r2SCAN+rVV10 gives OH adsorbed on the clean m-HfO$_{2}$(001) surface (molecularly adsorbed at 0.95 per nm²) (remark: the surface is metastable, as it has a lower form; a bond of the surface opens) an E$_{def}$(surface) of 3.06 eV, an adsorbate strain energy (distortion/interaction analysis) of 0.01 eV, an interaction energy between the deformed adsorbate and the deformed surface of -5.86 eV, a non-local van der Waals contribution to the adsorption energy of -0.15 eV, an adsorption ΔZPE of 0.14 eV and a top harmonic vibrational wavenumber of the adsorbate of 3798 cm^-1.

r²SCAN predicts that a Ga atom (bonded to 4 O; to 5 O without the defect; 1.85 Å from the defect) at an O vacancy (charge 0; the missing O was bonded to 1 In and 2 Ga; nearest metals Ga at 1.6 Å, Ga at 1.8 Å, In at 2.2 Å, Ga at 3.2 Å and Ga at 3.5 Å) in a-In-Ga-O (cation ratio In:Ga = 1:2) (remark: such values missed their lab check; a learned potential made the glass) has a NQCC C_Q for Ga-71 of 25.5 MHz and an asymmetry parameter of the nuclear quadrupole interaction of 0.62.

HSE06 predicts that the Ge–vacancy complex (Ge$_\text{Al}$–v$_\text{O}$) in alpha-Al$_{2}$O$_{3}$ [R$\bar{3}$c] (defect charge -2, electron spin 1/2, point symmetry ~C1) has a total net spin on aluminum atoms of 0.17 electrons, a total net spin on germanium atoms of 0.51 electrons and a total net spin on oxygen atoms of 0.32 electrons.

optB88-vdW//r2SCAN+rVV10 predicts that the reaction N-H* + MoCl5 → N-MoCl4* + HCl at a full inhibitor layer of octylphosphonic acid (bound by OctPO3H2 + NH2* → PC8H18O3* + NH3; 4.3 per nm²), less one molecule per cell, on a-Si$_{3}$N$_{4}$ slab terminated by NH$_{2}$ (4.3 nm⁻²) and NH (4.3 nm⁻²) (1.16 nm² supercell) (remark: not checked against measurements; a higher saddle may lie on the way; from a constrained structure, not a true saddle; its edge-sharing tetrahedra may be unusually reactive; one patch of a glass that a learned potential made; the reference layer relaxed to a lower form; the slab has a lower form) has a TS energy relative to separated reactants of 2.89 eV, an activation barrier from the adsorbed state of 3.60 eV and a shift of the transition-state energy by the inhibitor, inhibited less uninhibited surface, each at its best site of 3.91 eV.

r2SCAN+rVV10 predicts that a suspended 8-cation-layer-thick TiO$_{2}$ membrane cut parallel to the (100) plane of anatase (I41/amd) (2×1 cell, with 2 × (O replaced by 2 F) on each face per 72 Å² cell) (remark: not checked against measurements) has a d_1,2 (cation layers numbered from the surface, mean of both surfaces) of 1.844 Å, a d_2,3 (cation layers numbered from the surface, mean of both surfaces) of 1.949 Å, a d_3,4 (cation layers numbered from the surface, mean of both surfaces) of 1.857 Å and a d_4,5 (cation layers numbered from the surface, mean of both surfaces) of 1.923 Å.

HSE06 ΔSCF on r2SCAN geometries predicts that the Mg–F complex (Mg$_\text{Ga}$–F$_\text{i}$) in wurtzite GaN [P6$_{3}$mc] (charge -2, atom: Mg with 1 F at 1.88 Å and 4 N at 2.05 to 2.14 Å, part of the defect) (remark: such values missed their lab check, which had only other elements; the frozen core may make Mg's shifts 10 to 20% too large) has a Mg 2p core-level binding energy shift relative to substitutional Mg on the Ga site in charge state -1 of -0.30 eV.

rev-vdW-DF2//r2SCAN+rVV10 gives the reaction Cl* + H* → HCl(g) (recombinative desorption) at the two atoms of one dimer (Si-Cl and Si-H) on otherwise clean Si(001)-2×1 with one Sn atom occupying the closest equivalent top site that is not bonded to the site (2.36 nm² surface cell) (remark: r2SCAN+rVV10 missed its lab check on barriers; no saddle was found) a reaction barrier of 2.63 eV.

B2GP-PLYP-D3(BJ)//ωB97X-D3(BJ) predicts that the gas-phase ion-pair formation e⁻ + 1,2,4,5-C6H2F4 → C6H2F3⁺ (SMILES Fc1[c]cc(F)c(F)c1) + F⁻ + e⁻ (parent molecule: 1,2,4,5-tetrafluorobenzene) (remark: not checked against measurements) has a thermochemical onset at 0 K of 11.19 eV.

rev-vdW-DF2 predicts that the decomposition of chemisorbed or physisorbed AlHF$_{2}$ to surface-bound AlHF and F on Al/Co-terminated CoAl(110) (remark: this method missed its lab check) has a reaction barrier measured from the adsorbed reactant of 0.71 eV and an E$_{TS}$ relative to the gas-phase reactant of -1.95 eV.

r2SCAN ΔSCF on r2SCAN+rVV10 geometries predicts that a Cl atom (in Cl4Mo; bonded to Mo, and to 3 Mo of the surface; one of 2 alike) of the adsorbed product of the step MoCl5 → MoCl4* + Cl* on bare (110)-oriented molybdenum surface (surface coverage 0.89 nm⁻²) (remark: its lab check passed, but had no case like this; the product may have lower forms) has an E$_{B}$(Cl 2p3/2) (E$_{F}$ = 0, calibrated to one experimental line) of 199.45 eV.

transition-state theory on rev-vdW-DF2//r2SCAN+rVV10 (no better than guessing on published processes) gives the initial uptake of tricarbonyl(trimethylenemethane)ruthenium after the inhibitor 1,2,4-triazole (100 Pa; a full layer wherever it stays) on Ru(0001) (bare) versus SiOCH, represented by methylated amorphous SiO$_{2}$ with 2.8 Si–CH$_{3}$ and 1.4 OH per nm² (p$_{precursor}$ = 10 Pa) (remark: this method missed its lab check on sticking probabilities; first steps on ideal surfaces, not a film's selectivity; one patch of a glass that a learned potential made; the slab may have a lower form; this approach missed its lab check on selectivity; uptake on Ru(0001) may be too high; uptake on SiOCH may be too low) a log10 of the relative uptake rate on Ru(0001) versus SiOCH at 150 °C of 0.5.

r2SCAN + Boltzmann transport with a constant mean free path gives YCd3 [Fm-3m] (r2SCAN structure) (remark: this method missed its lab check) an ordinary R$_{H}$ (295 K, B → 0) of -4.29 ×10⁻¹⁰ m³/C.

DD-r2SCAN gives Re replacing Ga (Re$_\text{Ga}$) in InGaZnO$_{4}$ [P2/m] (cation-ordered structure, total magnetic moment 1 μB for q = +3 and 2 μB for q = +2) (remark: such values missed their lab check) an E$_{em}$ for electron capture at q = +3 (vertical, if radiative) of 1.47 eV, a vertical optical ionization energy, electron to the conduction band, initial charge state +2 of 3.58 eV, a vertical optical emission energy, defect to valence band, charge +2 before capture of 0.50 eV and a vertical optical ionization energy, hole to the valence band, initial charge state +3 of 2.61 eV.

B3LYP-D4/C-PCM with no outer waters predicts that [Cu(C$_{7}$H$_{6}$N$_{2}$)(OH)(H$_{2}$O)$_{4}$]⁺ in aqueous solution (octahedral, doublet, ligand bound by 1 ring N, protonated at ring N; ligand, in any protonation state: benzimidazole) has a largest harmonic vibrational wave number ν̃ of 3842 cm^-1.

LAK + Boltzmann transport with a constant relaxation time predicts that NbVP [Pnma] (geometry optimized at the r²SCAN level, axis convention b < a < c) (remark: the same calculation in r2SCAN missed its lab check on Hall coefficients for a constant mean free path) has a normal Hall coefficient at 295 K (low field along a, negative for n-type conduction) of -3.13 ×10⁻¹⁰ m³/C, a 295 K ordinary Hall coeff. (low field, B along b, − for electrons, + for holes) of -2.70 ×10⁻¹⁰ m³/C, an initial slope dρ_H/dB of the ordinary Hall resistivity at 295 K for B ∥ c (negative if electron-like) of -2.02 ×10⁻¹⁰ m³/C and an orientationally averaged weak-field ordinary Hall coefficient at 295 K of -2.62 ×10⁻¹⁰ m³/C.

RPBE gives a 4-atom Sb cluster on bare TiN(111), ending in Ti (lowest form found, unreacted with the surface) (remark: the same calculation in r2SCAN+rVV10 missed its lab check; the slab's magnetism may be an artefact) an E$_{bind}$ per atom, free-atom reference (positive = stable) of 4.19 eV and a splitting energy into 2-atom + 2-atom adsorbed clusters of 0.13 eV.